- film of V₅Si₃ on Si(110), with segregated Ba: r2SCAN with HSE06 band edges (remark: this method failed its lab check) Schottky barrier Φn 0.23 eV, Schottky barrier Φp 0.89 eV
- TiSi₂(001) [Cmcm]/MoS₂(0001) [R3m] interface: r2SCAN+rVV10 with HSE06 band edges (remark: this method failed a lab check: a barrier's change between two metals on one substrate) Schottky barrier Φn 0.39 eV, Schottky barrier Φp 1.02 eV
- MoN(112̄0) [P6₃mc]/MoS₂(0001) [P6₃/mmc] interface: r2SCAN+rVV10 with HSE06 band edges (remark: this method failed a lab check: a barrier's change between two metals on one substrate) Schottky barrier Φn 0.45 eV, Schottky barrier Φp 1.00 eV
- Al₀.₄₃₇₅Ga₀.₅₆₂₅As₀.₄₃₇₅P₀.₅₆₂₅/In₀.₁₂₅Al₀.₆₂₅Ga₀.₂₅As₀.₁₂₅P₀.₈₇₅ heterojunction, pseudomorphic on GaAs(110): HSE06 + spin-orbit coupling CBM of the second layer relative to the first layer -0.175 eV, VBM of the first layer relative to the second layer 0.252 eV, calculated energy gap of the first layer 1.958 eV, calculated energy gap of the second layer 2.035 eV
- Tc3Ta on amorphous SiO2: r2SCAN with HSE06 band edges (remark: a learned potential made the glass; doubtful) Schottky barrier Φp 5.108 eV
- LiBr(100) [Fm3̄m]/CoAsS(010) [Pca2₁] interface: r2SCAN+rVV10 interfacial work of separation 0.63 J/m2, minimum interfacial distance 2.44 Å, interface dipole potential -1.09 eV
- FeSe₂(010) [Pnnm]/SiO₂(100) [I4̄2d] interface: r2SCAN+rVV10 minimum interfacial distance 1.89 Å
- Cu(110) [Fm3̄m]/Bi₂Sn₂O₇(110) [Fd3̄m] interface: r2SCAN+rVV10 (remark: this method failed a lab check: work of separation) interfacial work of separation 0.96 J/m2
- ZnSe(110) [F4̄3m] on top of ZnS(110) [F4̄3m]: r2SCAN+rVV10 VBM of the film relative to the substrate 0.60 eV
- largely disordered PtTl gate on a-HfO₂, with 2 interfacial O atoms per nm²: r2SCAN with HSE06 band edges (remark: a learned potential made the glass; doubtful) Schottky barrier Φp 2.671 eV
- IrSb₃(110) [Im3̄]/BP(110) [F4̄3m] interface: r2SCAN+rVV10 minimum interfacial distance 2.19 Å
- P4/mmm TiAl(101) on P-1 Mg2V2O7(010): r2SCAN+rVV10 (remark: this method failed a lab check: work of separation) interfacial work of separation 1.98 J/m2
- GaAs₀.₆₈₇₅Sb₀.₃₁₂₅/AlAs₀.₉₃₇₅Sb₀.₀₆₂₅ heterojunction, pseudomorphic on In₀.₆₂₅Al₀.₃₇₅P(001): HSE06 + spin-orbit coupling CBM of the second layer relative to the first layer 0.116 eV, VBM of the first layer relative to the second layer 0.834 eV, calculated energy gap of the first layer 0.862 eV, calculated energy gap of the second layer 1.813 eV
- GaN(112̄0) [P6₃mc] on top of RuP₂(010) [Pnnm]: r2SCAN+rVV10 with HSE06 band edges VBM of the film relative to the substrate -0.91 eV, CBM of the film relative to the substrate 1.24 eV
- I-42d AgInTe2(001) on I-42d ZnSnSb2(100), fit 2: r2SCAN+rVV10 minimum distance across the interface 2.68 Å
- HfSi on Si(110), with segregated Ge: r2SCAN meta-GGA energy per unit interface area 1.42 J/m2
- amorphous Sn0.6La0.4O1.8 on 4H-SiC: r2SCAN with hybrid band edges (remark: a learned potential made the glass; this method failed a lab check: barrier for electrons) conduction-band offset ΔEc (insulator relative to the semiconductor) -1.04 eV
- NbIr₃(110) [Pm3̄m]/Bi₂O₂Se(103) [I4/mmm] interface: r2SCAN+rVV10 (remark: this method failed a lab check: work of separation) interfacial work of separation 2.41 J/m2
- CdSe(101̄0) [P6₃mc]/BaHCl(001) [P4/nmm] interface: r2SCAN+rVV10 interfacial work of separation 0.28 J/m2, minimum interfacial distance 3.44 Å, interface dipole potential 0.10 eV
- Si₃Ge(110) [P4̄m2] [diamond structure (100)]/Cu₂HgGeS₄(001) [I4̄2m] interface: r2SCAN+rVV10 interfacial work of separation 1.57 J/m2, minimum interfacial distance 2.15 Å, interface dipole potential 0.01 eV
- HfMo2 on GaSb(001): r2SCAN meta-GGA energy per unit interface area 0.65 J/m2
- Sc_Pt at the PtSi(001)/Si(001) interface, 0.84×10¹⁴ atoms/cm²: r2SCAN meta-GGA (remark: another sort of site lies lower; the Fermi level reaches a band edge; an idealized interface; this method failed its lab check) change in n-type Schottky barrier height (doped − undoped) -0.01 eV
- Pt(100) [Fm3̄m]/Ca₃Ti₂O₇(100) [Cmc2₁] interface: r2SCAN+rVV10 (remark: this method failed a lab check: work of separation) interfacial work of separation 1.55 J/m2
- LaAlO₃(110) [Pm3̄m] on top of SiC₂N₄(110) [Pn3̄m]: r2SCAN+rVV10 with HSE06 band edges VBM of the film relative to the substrate -0.11 eV, CBM of the film relative to the substrate -0.81 eV